First-principles data

[r²SCAN] Ti4Ga5Al (P4/m, #83): elastic shear modulus = 82 GPa, Young's modulus = 200 GPa
[r²SCAN] sulvanite copper niobium selenide: elastic shear modulus = 25 GPa, Young's modulus = 61 GPa
[r2SCAN+D4] Sb4TeS2 (R-3m, #166): elastic shear modulus = 19 GPa, Young's modulus = 49 GPa
[r²SCAN] LaMoN3 (C2/c): elastic shear modulus = 39 GPa, Young's modulus = 102 GPa
[r²SCAN] CdTi3N2 (P6_3/mmc, #194): elastic shear modulus = 107 GPa, Young's modulus = 264 GPa
[r²SCAN] Zr2Mo2C3 (C2/m): elastic shear modulus = 116 GPa, Young's modulus = 295 GPa
[r2SCAN+U] CaMnSi2O6 (C2/c, #15): elastic shear modulus = 58 GPa, Young's modulus = 147 GPa
[r2SCAN+rVV10] HfSe (P-6m2, #187): elastic shear modulus = 85 GPa, Young's modulus = 213 GPa